{"compound": "K2Mg2Si2O7", "space_group": "P-31m", "system": "(10-10) surface, 13.2 Å film", "method": "HSE06 hybrid DFT", "calculated energy band gap [eV]": 4.39}